DFT results

Task: estimate the MACE-MPA-0 (machine-learned potential) result for Co₂Ag₃Ni₃ [Amm2] (remark: without LO-TO splitting).
Answer: ω_max(Γ) 203 cm^-1

Q: What does PET-OMat-S (machine-learned potential) give for SmFe₂C₂ [I4/mmm]?
A: The formation enthalpy is -0.27 eV per atom.